Calculations on an O atom (bonded to 4 Zn; 3.94 Å from the defect) at an O vacancy (charge +2; the missing O was bonded to 1 Ga and 3 Zn; nearest metals Zn at 2.2 Å, Ga at 2.3 Å, Zn at 2.5 Å, Zn at 2.6 Å and Ga at 3.1 Å) in amorphous In-Ga-Zn-O (In:Ga:Zn = 1:3:6) with DFT-r2SCAN (remark: not checked against measurements; a learned potential made the glass; includes a lasting rearrangement of the glass; without the cell's charged background, about 0.2 eV higher per unit of positive charge; with the core hole its sign may differ) yield an initial-state O 1s core-level binding energy shift relative to the O average in the defect-free film of -0.20 eV and a change in the atom's initial-state O 1s binding energy on introducing the defect of 0.25 eV.
With DFT-PBEsol, we obtain for the band of the Al-O stretch of OH bonded to two Al (the higher in wavenumber of 2 such; 3 modes per cell) at the reacting site after the step O-H* + Hf(MeCp)2Me(OMe) → O-Hf(MeCp)2(OMe)* + CH4 on hydroxylated α-Al2O3(0001), with 15.3 bridging OH per nm² (1.4 nm² cell) (remark: not checked against measurements; the product may have lower forms) an out-of-plane IR intensity per cell of 87 km/mol.
With RPBE on r2SCAN geometries, we obtain for the point defect In_i in hafnium monocarbide (space group Fm-3m) (remark: not checked against measurements; it pushes an atom of C off its site) an In defect formation energy (reference: elemental bulk In) of 9.70 eV.
With optB88-vdW on rev-vdW-DF2 geometries, we obtain for an ordered monolayer of the thiol C6HF5S (R-SH → RS* + ½ H2, R = pentafluorophenyl) on bare TiN(100) (2.8 molecules per nm², 1 per cell) (remark: this kind of calculation missed its lab check; such changes were mostly too negative; noisy by about 0.05 eV) a work function shift relative to the uncoated surface of 1.91 eV.
Calculations on TS2 of H2O2-mediated oxidation of the Si-Si bond in the Si(OH)3-Si(SiH3)3 cluster (silicon model) in aqueous solution (3 further explicit waters, etchant at 1 mol/L, multistep oxidation; at this point: Si-O forms, Si-Si breaks, O-O breaks and 2 H transfers) with B3LYP-D4/C-PCM yield a Si–Si(leaving group) distance of 2.463 Å and a magnitude of the imaginary vibrational frequency of 416 1/cm.
Calculations on CH3CH2OH* dissociation to CH2CH2OH* and H* on the Ir(111) surface at a Cp precoverage of 1.9 nm⁻² (slab cell with a surface area of 1.61 nm²) with r2SCAN+rVV10//rev-vdW-DF2 (remark: the same calculation in rev-vdW-DF2 missed its lab check on clean surfaces' barriers; the layer has a lower arrangement that the search missed) yield an activation energy from the adsorbed reactant of 0.75 eV and a reverse reaction barrier with respect to separately adsorbed products of 1.03 eV.
With DFT-r2SCAN, we obtain for an In atom (bonded to 5 O; 3.65 Å from the defect) at an O vacancy holding one H (charge +1; as H on metal; the missing O was bonded to 4 Zn; nearest metals Zn at 1.9 Å, Zn at 2.0 Å, Zn at 2.1 Å, Zn at 2.7 Å and Zn at 3.4 Å) in amorphous In-Zn oxide (In:Zn = 1:3) (remark: such values missed their lab check, which had only other elements; a learned potential made the glass) an indium-115 quadrupolar coupling C_Q of -130 MHz and an EFG tensor asymmetry of 0.60.
Calculations on the point defect Sr_Ga in ordered Ga0.125Al0.875N (space group Cm) (atomically ordered alloy) with DFT-HSE06 (remark: a lower state may be missing; the host's gap may be too narrow; not checked against measurements) yield a (0/+1) CTL above the VBM of 0.62 eV, a (0/+1) CTL below the CBM of 4.60 eV, a (−1/0) CTL above the VBM of 1.35 eV and a (−1/0) CTL below the CBM of 3.88 eV.